Calculated properties

Task: estimate the HSE06 result for a silicon dopant on a nickel site in NiBaO2 [Cmcm, No. 63] (site fraction 1/8).
Answer: length of lattice vector a 5.771 Å, lattice parameter b 9.260 Å, c-axis lattice parameter 4.719 Å, mean distance between the dopant and its 4 nearest neighbours 1.732 Å and atomic volume change ΔΩ/Ω$_{0}$ 0.101 %

Q: What does r²SCAN give for a W$_{\mathrm{Nb}}$ center in Cu$_{3}$Nb$_{2}$O$_{8}$ [P$\bar{1}$] (1 in 4) (remark: not the ground state)?
A: The length of lattice vector a is 5.191 Å, the lattice parameter b is 5.479 Å, the c-axis lattice parameter is 5.991 Å, the mean distance between the dopant and its 6 nearest neighbours is 1.951 Å and the atomic volume change ΔΩ/Ω$_{0}$ is -0.394 %.